We ran r2SCAN ΔSCF on r2SCAN+rVV10 geometries on an O atom (in C5H7O2; bonded to C, and to 3 La of the surface) of reacted acetylacetone (enol) (split into C5H7O2 (on La) and H (on O)) on pristine hexagonal La<sub>2</sub>O<sub>3</sub>(0001) (areal coverage of 0.83 per square nanometer) (remark: its lab check passed, but had no case like this; the substrate's O line converged slowly; other products may be lower) and found that its initial-state part of BE(O 1s) − BE(substrate O 1s) is 2.03 eV. We ran r2SCAN ΔSCF on r2SCAN+rVV10 geometries on an O atom (bonded to O) of intact adsorbed O3 on fluorinated monoclinic HfO2(-111), with 18.3 F per nm² (coverage 0.76 per nm²) (remark: not checked against measurements; the surface is metastable, as it has a lower form) and found that its initial-state term of ΔE<sub>B</sub>(O 1s) relative to O bonded to O in gaseous O<sub>3</sub> is 1.81 eV.